DFT results

Compound & Case & Functional & Remark & Segregation energy at the most favorable site relative to the corresponding bulk CuAl2 site, negative if segregating [eV] \\
\hline
interstitial O at the (211) twin boundary in θ-CuAl2 & number of solute atoms per unit GB area = 1.36 nm⁻² & r2SCAN & not checked against measurements; may include another fault beside the boundary & -0.40 \\